Formula	Space group	Case	experiment	Method	Remark	Result
cadmium pyrovanadate	Fd-3m, No. 227	-	-	r²SCAN	-	calculated band gap 1.62 eV
AgLa5Te4	C2/m, No. 12	-	-	r²SCAN	-	net moment 0.00 μB/atom
ZnCd8Mg15Te8Se16	P1, No. 1	-	-	HSEsol	-	net moment 0.00 μB/atom
CaAgAsO4	Cmcm	-	-	HSE	-	calculated band gap 3.12 eV
Ba3MgTa2O9	P-3m1	-	-	G0W0 with the Bethe-Salpeter equation (from r²SCAN)	-	energy of the lowest direct exciton by G0W0 and the Bethe-Salpeter equation 4.91 eV; calculated binding energy of the exciton that the optical gap counts 0.77 eV
OsYB4	Pbam, No. 55	-	-	r²SCAN+rVV10	-	shear modulus 197 GPa; Young's modulus 467 GPa
Bi16Ti15VO56	P-1	-	-	r²SCAN	the magnetic order is undecided	net moment 0.01 μB/atom
Zr4AlN2	Cmcm	(110) surface	-	GGA-PBEsol	-	surface energy 2.05 J/m2
YRh16Pt7	Cm	-	-	r²SCAN	-	bulk modulus 254 GPa
magnesium telluride	Fm-3m, No. 225	-	-	the study of doping limits (r²SCAN, against HSE06's band edges)	-	n-type doping limit below the conduction-band bottom -0.91 eV; p-type doping limit above the valence-band top -0.08 eV; lower doping limit -0.91 eV
Ac5SrSe8	I-4, No. 82	-	-	r²SCAN+rVV10	-	volume 29.1 Å³/atom
ScGeSi	Cmcm	-	-	r²SCAN+rVV10	with most of the surface rearranged	elongation of the equilibrium shape 1.04; flatness of the equilibrium shape 1.02; share of the equilibrium shape on its main form of face 38 %; mean surface energy of the equilibrium shape 1.30 J/m²; formation energy of a 5 nm particle -0.396 eV per atom; sphericity of the equilibrium shape 0.95
InSbO3	Pna21, No. 33	-	-	r²SCAN	-	volume 13.8 Å³/atom
hafnium indium carbide MAX phase	P63/mmc, No. 194	-	density = 11.57 g/cm³ (theoretical density from lattice parameters)	r²SCAN	-	density 11.42 g/cm³; energy above competing phases -36 meV/atom; cohesive energy 6.50 eV/atom; states at Fermi level 0.23 per eV per atom
In6Ba11O3 (001) surface	I4/mcm, No. 140	-	-	r²SCAN	-	surface energy 0.50 J/m2
SrMg8Al4	I4/mmm	(310) surface	-	r²SCAN	-	surface energy 0.84 J/m2
Ta4NbRe3	Pmmm	-	-	r²SCAN	-	shear modulus 126 GPa; Young's modulus 328 GPa
TcZn7Hg24Se32	I-42m, No. 121	-	-	r²SCAN+rVV10	-	volume 27.3 Å³/atom
MoAl24Y7O48	C2, No. 5	-	-	HSE	-	calculated band gap 4.08 eV
PuHgBi2	P4/mmm	-	-	r²SCAN	-	net moment 0.00 μB/atom
CuPt2Ti	I4/mmm, No. 139	-	-	r²SCAN	-	shear modulus 94 GPa; Young's modulus 249 GPa
SnCoZr (11-21) surface	P-62m, No. 189	-	-	RPBE	-	adsorption energy of H by RPBE -0.92 eV; adsorption energy of OH by RPBE -1.39 eV; adsorption energy of H less that of OH by RPBE 0.47 eV
Ba3InCrO6	R-3c	-	-	r²SCAN	-	elongation of the equilibrium shape 1.12; flatness of the equilibrium shape 1; share of the equilibrium shape on its main form of face 43 %; mean surface energy of the equilibrium shape 0.968 J/m²; formation energy of a 5 nm particle -2.486 eV per atom; sphericity of the equilibrium shape 0.95
garnet-type Zn3Ca3Te2O12	-	-	-	r²SCAN, for its lowest face	-	surface energy 1.32 J/m²